crystal & symmetry & system & functional & remark & result \\
\hline
reaction 1/2 [RuCl2(CO)3]2(g) + HCOOH(g) → Ru(s) + CO2(g) + 3 CO(g) + 2 HCl(g) & - & - & ωB97M-V with measured sublimation enthalpies & this method missed its lab check & reaction enthalpy at 298 K 1.67 eV \\
underdense amorphous InGaZnO4 of density 4.75 g/cm³ & - & O atom (bonded to 4 Zn; 3.63 Å from the defect) at an O vacancy holding one H (charge +1; as H on metal; the missing O was bonded to 1 In and 2 Ga; nearest metals In at 2.0 Å, Ga at 2.7 Å, Ga at 2.9 Å, Zn at 3.2 Å and Zn at 3.3 Å) & HSE06 on r2SCAN geometries & such values missed their lab check; a learned potential made the glass; includes a lasting rearrangement of the glass & quadrupole coupling C_Q of ¹⁷O 2.50 MHz \\
cubic Sc2O3 & Ia-3 & interstitial Cr, with the pure elements as reservoirs & rev-vdW-DF2 with HSE06 band edges & a lower state may be missing; not checked against measurements & formation energy with Fermi level in mid gap 2.27 eV; most stable charge with Fermi level in mid gap 2 e \\
the gas-phase reaction Rh(MeCp)(chd) → Rh(cyclo[CH2CHCHCHCHCH]) + MeCpH & - & MeCpH: 1-methylcyclopentadiene, chd: 1,3-cyclohexadiene & transition-state theory on CCSD(T)//PBE0-D3(BJ) with Lindemann falloff & the same calculation in ωB97M-V missed its lab check on main-group rates; the saddle lies below the separated products; a ground state's spin is unsure & log10 of the rate constant in s⁻¹ (300 °C, in 100 Pa of N2) -14.3 \\
one hydrogen atom per cell adsorbed on Si-terminated fluorite NiSi2(111) & - & cut with its top layer 0.78 Å above the next (Ni) layer, 151 Å² surface cell & r2SCAN + Boltzmann transport & this method missed its lab check on pure metals & diffuseness 1 - p of electron scattering (share of drift momentum lost, 0 if specular) 0.510; added resistivity times thickness per surface of a thick film 15.46 μΩ cm nm; diffuse-scattering cross-section per defect 2.2 Å²; rise in resistivity times thickness over the clean surface's, scaled to one defect per nm² 0.66 μΩ cm nm \\
AlN(0001) with 3/4 ML NH2 and 1/4 ML NH3 on the top-layer Al atoms & - & butylphosphonic acid adsorbed, 1.00 nm² cell & transition-state theory on optB88-vdW//r2SCAN+rVV10 & not checked against measurements; the polar slab has an unscreened field & Arrhenius activation energy of molecular desorption (250 °C) 0.99 eV; log10 of the rate constant of molecular desorption in s⁻¹ (150 °C) 8.2; log10 of the rate constant of molecular desorption in s⁻¹ (250 °C) 10.5; log10 of the rate constant of molecular desorption in s⁻¹ (350 °C) 12.0; log10 of the rate constant of molecular desorption in s⁻¹ (450 °C) 13.1 \\
polar orthorhombic (Pca21) HfO2 with Nb on 12.5% of the cation sites and N on 6.25% of the anion sites & - & stress-free, one quasi-random Hf28Nb4O60N4 cell, lowest unconstrained path found for polarization reversal in 32 formula units & LDA & not checked against measurements & switching barrier 58.3 meV per formula unit \\
α-Al2O3 & R-3c & vacancy of Al, charge +1, spin 1, about C1 symmetry, nucleus: O with 4 Al at 1.86 to 2.07 Å, 2.28 Å from the atom with the most spin & DD-PBE0 on HSE06 geometries & the state is in doubt & isotropic ¹⁷O hyperfine coupling a -19.4 MHz; axial ¹⁷O hyperfine coupling b (A∥ = a + 2b) -11.9 MHz; quadrupole coupling eQVzz/h of ¹⁷O 3.37 MHz; net spin on the atom (in its Voronoi cell) 0.135 electrons \\
gas-phase dissociative ionization e⁻ + MgCl(OSiMe3) → MgCl + OSiMe3⁺ (rearranged) + 2 e⁻ & - & - & r2SCAN-D4//ωB97X-D3(BJ) & not checked against measurements & thermochemical threshold energy at 0 K 10.82 eV \\
aqueous cleavage of the B-N bond of B(OH)2-NHB(NH2)2 (a cluster model of boron nitride) by water (helped by H3PO4) & - & 3 further explicit waters, etchant at 1 mol/L, associative path & ωB97M-V/SMD//B3LYP-D4 & this method missed its lab check & Gibbs energy of the reactant complex relative to the separated reactants (25 °C) -5.1 kJ/mol; Gibbs energy of the first transition state relative to the separated reactants (B-O forms, 25 °C) 39.9 kJ/mol; Gibbs energy of the first intermediate relative to the separated reactants (adduct, 25 °C) 21.1 kJ/mol; Gibbs energy of the second intermediate relative to the separated reactants (adduct, 25 °C) 5.4 kJ/mol; Gibbs energy of the third transition state relative to the separated reactants (B-N breaks, 25 °C) 21.9 kJ/mol; Gibbs energy of the product complex relative to the separated reactants (25 °C) -25.5 kJ/mol \\
CdTe & F-43m & cleavage on the (111) plane, cut between atomic planes 2.84 Å apart, with Cd outermost on one side and Te on the other & r²SCAN & on a k-mesh that may miss the band edges & theoretical band gap (at a rigid opening of 0.15 Å) 1.10 eV; theoretical band gap (at a rigid opening of 0.3 Å) 0.98 eV; theoretical band gap (at a rigid opening of 0.45 Å) 0.81 eV; theoretical band gap (at a rigid opening of 0.6 Å) 0.63 eV; theoretical band gap (at a rigid opening of 0.64 Å) 0.58 eV; theoretical band gap (at a rigid opening of 0.8 Å) 0.37 eV \\
cleavage of iodine from surface-bound SiH2I2, with SiH2I and I both staying adsorbed, on TaSi2(10-12) terminated by silicon & - & - & r2SCAN+rVV10//rev-vdW-DF2 & the same calculation in rev-vdW-DF2 missed its lab check; it probably has a faster way to split & activation barrier from the adsorbed reactant 0.10 eV; energy of the transition state relative to the gas-phase reactant -1.05 eV \\
amorphous In-Ga oxide (In:Ga = 1:2) & - & O atom (bonded to 2 In and 2 Ga; 3.51 Å from the defect) at interstitial H (charge -1; as a hydroxyl; nearest metals Ga at 2.5 Å, In at 2.6 Å, Ga at 2.6 Å, In at 2.8 Å and Ga at 2.9 Å) & r²SCAN & not checked against measurements; a learned potential made the glass; metals trap two of the electrons, and in HSE06 such forms are almost never as stable as charge +1; includes a lasting rearrangement of the glass; without the cell's charged background, about 0.2 eV higher per unit of positive charge; with the core hole its sign may differ & initial-state O 1s binding-energy shift (relative to its element's mean in the defect-free film) -0.11 eV; initial-state O 1s binding-energy shift (relative to the same atom without the defect) -0.07 eV \\
Pt(MeCp)Me3 adsorbed on bare TiN(100) & - & coverage 0.86 per nm², intact & r2SCAN+rVV10 & partly dissociated, with a bond stretched by over 18% & net Bader charge on the adsorbate -1.24 e; work function change on adsorption 0.65 eV \\
amorphous In-Ga-Zn oxide (In:Ga:Zn = 4:2:3) & - & O atom (bonded to 2 In and 1 Zn at 1.94 to 2.16 Å), defect-free, quenched sample 1 & r2SCAN with semicore states & such values missed their lab check; a learned potential made the glass; the sign means little, as η is near 1 & quadrupole coupling C_Q of ¹⁷O 3.00 MHz \\
gaseous RhCp(N2) & - & name: (cyclopentadienyl)(dinitrogen)rhodium & PBE0-D3(BJ)//ωB97X-D3(BJ) & the singlet is spin-contaminated, so the true gap may differ much; a ground state's spin is unsure & electronic energy of the singlet relative to the triplet 0.12 eV \\